Simulation summary

According to ωB97M-V/SMD//B3LYP-D4, the wet-etch step in which H3PO4 in water breaks the Ge-O bond of Ge(OH)3-OSiH3 (cluster model of the oxide formed on SiGe) (3 further explicit waters, etchant at 1 mol/L, associative path) (remark: this method missed its lab check) has an activation free energy at 25 °C (largest rise from the reactants or any earlier minimum) of 38.9 kJ/mol, a log₁₀(k_TST/s⁻¹) per bond (25 °C, [etchant] = 1 M) of 6.0 and a log10 k_Eyring (second order, per bond, k in L mol⁻¹ s⁻¹, dilute limit, 25 °C) of 6.0.
According to ωB97M-V/C-PCM//B3LYP-D4, the Si–N bond-breaking step in wet etching of silicon nitride by aqueous HF in the presence of H3O⁺ (Si(NH2)-NH at one corner of a Si4(NH)6 cage cluster, H at the others) (3 further explicit waters, etchant at 1 mol/L, its parts already together, direct path with no adduct) (remark: this method missed its lab check; ωB97M-V's Si-N barriers are far below those from measured etch rates) has an activation free energy at 25 °C (largest rise from the reactants or any earlier minimum) of 19.5 kJ/mol and a common logarithm of the transition-state theory (TST) rate per bond per second with 1 molar pre-associated etchant at 25 °C of 9.4.